Calculated properties

Formula	System	Theory	Remark	Shortest bond length O-Al [Å]	Longest bond length O-Al [Å]
Al2O3 (amorphous, 7.2 surface OH per nm²)	surface O atom (bonded to 2 Al; 4.8 Å below the adsorbate-free surface's top heavy atom) beside reacted Mo(NMe2)4 (turned into C8H25MoN4 (with H from the slab, on O)), coverage 0.90 per nm²	r2SCAN+rVV10	one small patch, and a learned potential made the glass; the surface is metastable, as it has a lower form; other products may be lower	1.70	1.72